First-principles data

Formula	Space group	System	Method	Remark	Result
c-diindium trioxide	-	H-F pair (H_i–F_i), total magnetic moment 1 μB for q = +1 and 0 μB for q = 0	HSE	the host also self-traps holes; such energies were too low in their lab check	vertical absorption energy for exciting a valence band electron to the defect at charge +1 1.31 eV
4H-carborundum	P63mc, hexagonal	vacancy-P pair (VSi–PSi), first defect on the hexagonal (h) and second on the cubic (k) Si site, net magnetic moment 1 μB when the charge is -2 and 0 μB when it is -3	r²SCAN	such energies were too low in their lab check	vertical optical ionization energy, electron to the conduction band, initial charge state -3 0.50 eV; vertical emission energy for radiative capture of a hole by the defect in charge state -3 2.11 eV
monoclinic hafnium(IV) oxide	P21/c, monoclinic	Si-Si pair (SiHf–SiHf), total magnetic moment 1 μB for q = +1 and 0 μB for q = 0	HSE	the host also self-traps holes; such energies were too low in their lab check	vertical absorption energy for exciting a valence band electron to the defect at charge +1 2.72 eV
HfZrO4	Pc	Sc on Hf's site next to interstitial H, net spin 1 μB at charge -1 and 0 μB at charge -2	DD-r2SCAN	one charge is never the lowest (negative U); a lower electronic state was found; such values missed their lab check	vertical optical ionization energy, electron to the conduction band, initial charge state -2 5.22 eV
cuprite (red copper oxide)	-	H interstitial defect (H_i), total magnetization (μB): 0 for q = +1, 1 for q = 0, metastable minimum for q = 0	r²SCAN	such energies were too low in their lab check	vertical optical ionization energy, electron to the conduction band, initial charge state 0 0.77 eV
germanium (Ge)	-	substitutional W atom (WGe), total magnetic moment 2 μB for q = 0 and 1 μB for q = -1	HSE	the spin is unsure; such energies were too low in their lab check	vertical optical ionization energy, electron to the conduction band, initial charge state -1 0.13 eV; vertical emission energy for radiative capture of a hole by the defect in charge state -1 0.66 eV; vertical absorption energy for exciting a valence band electron to the defect at charge 0 0.78 eV
wurtzite AlN	P63mc	Mg on Al's site next to interstitial H, net spin 0 μB at charge 0 and 1 μB at charge -1, in a metastable form at charge -1	HISS	one charge is never the lowest (negative U); such values missed their lab check	vertical optical ionization energy, electron to the conduction band, initial charge state -1 5.03 eV; vertical emission energy for radiative capture of a hole by the defect in charge state -1 1.58 eV
beta-trisilicon tetranitride	-	H-Ge pair (H_i–Ge_Si), total magnetic moment 0 μB for q = +1 and 1 μB for q = 0	HISS	it has rearranged away from the named sites; one charge is never the lowest (negative U); such values missed their lab check	vertical optical ionization energy, electron to the conduction band, initial charge state 0 5.75 eV; vertical emission energy for radiative capture of a hole by the defect in charge state 0 0.87 eV
zinc monoxide (ZnO)	-	vacancy-N pair (VZn–NO), total magnetization (μB): 2 for q = +1, 1 for q = 0, metastable minimum for q = +1	HISS	one charge is never the lowest (negative U); such values missed their lab check	vertical optical ionization energy, electron to the conduction band, initial charge state 0 2.53 eV; vertical emission energy for radiative capture of a hole by the defect in charge state 0 0.93 eV
anatase titanium(IV) oxide	-	Mg atom occupying a Ti lattice site (MgTi), total magnetic moment 1 μB for q = -1 and 0 μB for q = -2	DD-r2SCAN	one charge is never the lowest (negative U); the host also self-traps holes; such values missed their lab check	vertical absorption energy for exciting a valence band electron to the defect at charge -1 2.75 eV
cubic yttrium sesquioxide	Ia-3, cubic	Sb atom occupying an Y lattice site (SbY), 6-coordinate Y site, mean Y–O bond length 2.28 Å, spin-only moments 0 μB (charge 0) and 1 μB (charge -1), charge 0 in a higher-lying local minimum	DD-r2SCAN	one charge is never the lowest (negative U); such values missed their lab check	vertical optical ionization energy, electron to the conduction band, initial charge state -1 3.63 eV
α-quartz silicon(IV) oxide	P3221, trigonal	vacancy-C pair (VO–CSi), total magnetization (μB): 0 for q = 0, 1 for q = -1, metastable minimum for q = -1	HSE	such energies were too low in their lab check	vertical optical ionization energy, electron to the conduction band, initial charge state -1 2.57 eV; vertical emission energy for radiative capture of a hole by the defect in charge state -1 5.25 eV
hexagonal lanthanum sesquioxide	-	Cr atom occupying a La lattice site (CrLa), total magnetic moment 5 μB for q = -2 and 4 μB for q = -3	HSE	one charge is never the lowest (negative U); the spin is unsure; it has rearranged away from the named sites; such energies were too low in their lab check	vertical optical ionization energy, electron to the conduction band, initial charge state -3 1.41 eV
α-Al2O3	R-3c	Cl on O's site, net spin 1 μB at charge 0 and 0 μB at charge -1	DD-r2SCAN	one charge is never the lowest (negative U); such values missed their lab check	vertical optical ionization energy, electron to the conduction band, initial charge state -1 3.57 eV; vertical emission energy for radiative capture of a hole by the defect in charge state -1 6.58 eV
sinoite (disilicon dinitride oxide)	-	Ge atom occupying a Si lattice site (GeSi), total magnetic moment 0 μB for q = 0 and 1 μB for q = -1	DD-r2SCAN	one charge is never the lowest (negative U); such values missed their lab check	vertical optical ionization energy, electron to the conduction band, initial charge state -1 3.51 eV; vertical emission energy for radiative capture of a hole by the defect in charge state -1 4.54 eV
gallium mononitride (GaN)	-	H-S pair (H_i–S_N), total magnetic moment 0 μB for q = +2 and 1 μB for q = +1	HISS	one charge is never the lowest (negative U); the pair isn't bound at some charges; such values missed their lab check	vertical optical ionization energy, electron to the conduction band, initial charge state +1 1.69 eV; vertical emission energy for radiative capture of a hole by the defect in charge state +1 2.37 eV
monoclinic zirconium(IV) oxide	-	As atom occupying an O lattice site (AsO), 4-coordinate O site, mean O–Zr bond length 2.21 Å, spin-only moments 0 μB (charge +3) and 1 μB (charge +2), charge +2 in a higher-lying local minimum	HSE	it has rearranged away from the named sites; one charge is never the lowest (negative U); such energies were too low in their lab check	vertical optical ionization energy, electron to the conduction band, initial charge state +2 1.76 eV
gallium monoarsenide (GaAs)	-	vacancy-O pair (VAs–OAs), total magnetization (μB): 1 for q = -1, 0 for q = -2, metastable minimum for q = -1	HISS	one charge is never the lowest (negative U); the same atoms are lower as another defect; such values missed their lab check	vertical optical ionization energy, electron to the conduction band, initial charge state -2 0.96 eV; vertical emission energy for radiative capture of a hole by the defect in charge state -2 0.76 eV
tetragonal germanium(IV) oxide	-	N atom occupying an O lattice site (NO), total magnetization (μB): 0 for q = +5, 1 for q = +4, metastable minimum for q = +4	HSE	it has rearranged away from the named sites; the same atoms are lower as another defect; an unsure charge correction; such energies were too low in their lab check	vertical optical ionization energy, electron to the conduction band, initial charge state +4 2.84 eV; vertical emission energy for radiative capture of a hole by the defect in charge state +4 0.93 eV